With HSE06-D3(BJ)//r2SCAN+rVV10, we obtain for the reaction O-H* + Ru(cymene)(chd) → O-Ru(chd)(cymene·H)* (Ru(cymene)(chd) = (1,3-cyclohexadiene)(p-cymene)ruthenium) on methyl-functionalized amorphous SiO2 (model of SiOCH) with 2.8 Si-CH3/nm² and 1.4 OH/nm² (cell footprint 1.45 nm²) (remark: r2SCAN+rVV10 missed its lab check on barriers; a lower path may exist; one patch of a glass that a learned potential made; the slab may have a lower form) a ΔE‡ (from the adsorbed state) of 1.87 eV and a transition-state energy relative to the separated reactants of 0.84 eV.